First-principles data

When Al3NiPt [P3m1, trigonal] is calculated with MACE-MPA-0 (machine-learned potential), the alloy formation enthalpy from the P-3m1 parent compounds Al3Ni2 and Al3Pt2 is 11.96 meV atom⁻¹.